mBEEF predicts that a freestanding sheet of Ag2Br6Rh [P-31m, #162] (2L) has a calculated E_gap of 0.00 eV.